DFT results

KTl2VSe4 in I-42m; r2SCAN+rVV10; V–Se nearest-neighbor distance 2.28 Å; Tl–Se nearest-neighbor distance 3.11 Å; K–Se nearest-neighbor distance 3.28 Å
arsenopyrite-type RhP2 in P21/c; r2SCAN meta-GGA; average QTAIM atomic volume of Rh 14.7 Å3; average QTAIM atomic volume of P 15.3 Å3